Calculated properties

compound  system  theory  remark  Arrhenius activation energy of molecular desorption at 250 °C [eV]  base-10 logarithm of the Arrhenius A factor for non-dissociative desorption in s⁻¹ at 250 °C  lg(k_des/s⁻¹), molecular desorption, T = 150 °C  lg(k_des/s⁻¹), molecular desorption, T = 250 °C  lg(k_des/s⁻¹), molecular desorption, T = 350 °C
bare C54-TiSi2(001)  tetrakis(dimethylamido)hafnium adsorbed on a full inhibitor layer of aniline (bound by aniline → C6H6N* + H*; 4.5 per nm²), less one molecule per cell,, 1.57 nm² cell  transition-state theory on r2SCAN+rVV10  not checked against measurements; other bonds change too; the slab has a lower form; with estimated vibrations  0.79  19.1  9.6  11.5  12.7